First-principles data

Formula & Symmetry & System & Functional & Remark & Result \\
\hline
FeB2 & P63/mmc & (10-10) surface, 7.2 Å film & PBEsol & - & surface energy per unit area 2.67 J m-2 \\
Hf6Ga2N & Fm-3m & - & PET-OMat-S (machine-learned potential) & - & V/N 18.5 Å³ per atom \\
orthorhombic BaIrP & Cmce, No. 64 & - & r2SCAN+rVV10 & - & V/N 24.4 Å³ per atom \\
Pd2Sn & Pnma & Ni substituting for Sn, 1 in 8 & HSE06 & - & DOS near E$_{F}$ (about ±0.4 eV) 0.321 states/eV per atom \\
antifluorite Mg$_{2}$Ge & Fm$\bar{3}$m, No. 225 & gallium on the magnesium site (Ga$_{Mg}$), 1 of 32 replaced & r2SCAN & - & calculated energy separation between the highest filled and lowest empty states 0.000 eV \\
tetragonal BeZnS$_{2}$ & I$\bar{4}$2d, No. 122 & (110) slab, 7.2-Å-thick slab & r2SCAN & - & EA 2.90 eV \\
rhombohedral Sc$_{4}$NiPt$_{3}$Se$_{14}$ & R$\bar{3}$m, No. 166 & - & mBEEF & doubtful: it includes the strain energy of another functional's geometry & ΔE$_{mix}$ vs. Fd$\bar{3}$m Sc$_{2}$Ni$_{2}$Se$_{7}$ and Fd$\bar{3}$m Sc$_{2}$Pt$_{2}$Se$_{7}$ 3.875 meV per atom \\
triclinic InSe$_{3}$ & P1, No. 1 & sheet, 2-layer stack & HSE06+D3 & doubtful & EA 3.83 eV \\
tetragonal NbPt$_{2}$ & I4/mmm, No. 139 & - & HSE06 & doubtful: it includes the strain energy of another functional's geometry & formation energy -0.85 eV atom⁻¹ \\
tetragonal ZrTi$_{2}$In$_{5}$ & I4/mmm, No. 139 & (100) slab, 6.4-Å-thick slab & PBEsol & - & DOS near E$_{F}$ (about ±0.2 eV) 1.051 states/eV per atom \\
FePt5Zn4 & P4/mmm & (110) surface, 7.9 Å film & r2SCAN & - & average nearest-neighbour interatomic distance 2.609 Å; slab thickness between the outermost nuclei 6.297 Å; shortest interatomic distance 2.571 Å \\
orthorhombic W$_{2}$TiVO$_{8}$ & Imm2, No. 44 & - & HSE06 & - & DOS near E$_{F}$ (about ±0.4 eV) 0.341 states/eV per atom \\